Calculated properties

GaNi₆Zr (space group P4/mmm, no. 123) by HSE06 → ΔEf -0.3 eV atom⁻¹
CdSnN₂ (cadmium tin nitride) (space group I4̄2d, no. 122) by RPA@r²SCAN → ΔEf 0.1 eV atom⁻¹
CoIn₂Ir (space group P4/mmm, no. 123) by r2SCAN → density of states N(E) averaged over approximately EF ± 0.2 eV 0.343 states/eV per atom, avg. Fermi velocity vF 5.456 10⁵ m/s, spin polarisation near the Fermi level -15.27 %, highest spin magnetic moment among all atomic sites 1.185 μ_B
ordered Mo₀.₂₅W₀.₇₅Te₂ (space group Cm, no. 8) by MACE-MPA-0 (machine-learned potential) (remark: doubtful: it includes the strain energy of another functional's geometry) → total energy with respect to the Pm-ordered phase -0.088 meV atom⁻¹
Bi₂Ge₂Te₅ (space group Cm, no. 8), biaxially strained by +0.8% in the (100) plane by r2SCAN → volume 34 Å³/atom
Fe₂N₃NaSr₂ (space group C2/c, no. 15), uniaxially strained by -1.5% along [100] by r2SCAN → electron effective mass m* 1.45 m₀
C₁₀H₂₀MgO₁₂ (space group P1̄, no. 2) by r2SCAN (remark: doubtful) → directionally averaged hole effective mass (harmonic mean) 4.394 m₀
Ag₃AlS₄ (space group Pc, no. 7) by r²SCAN-L → density of states N(E) averaged over approximately EF ± 0.4 eV 0.607 states/eV per atom
Mg₂O₈P₂Sr (space group R3̄, no. 148) by HSE06 → theoretical band gap Eg 7.4 eV
GeNiPrRhSb (space group P4/nmm, no. 129) by PBEsol+SOC → total magnetic moment per atom 0.4 μB per atom
Ag₂HfO₆Te (space group R3, no. 146) by SevenNet-l3i5 (machine-learned potential) → volume 14 Å³/atom
CaK₂O₇Ta₂ (space group I4/mmm, no. 139) by LDA → directionally averaged hole effective mass (harmonic mean) 1.796 m₀, shear modulus (VRH average) 64.20 GPa, modulus of elasticity (Hill average) 163.9 GPa, elastic stiffness constant C11 336.4 GPa, elastic stiffness constant C12 55.83 GPa
Cu₄Fr₃Rb (space group Pmmm, no. 47) by vdW-DF2 → ΔEf 0.0 eV atom⁻¹
Rb2Li2HfTe4 (space group C2/m) by r2SCAN → volume 32 Å³/atom
Ge5C7 (space group Cm) by LDA → volume 11 Å³/atom
YGa3 (space group Pm-3m) by HISS → density of states N(E) averaged over approximately EF ± 0.4 eV 0.364 states/eV per atom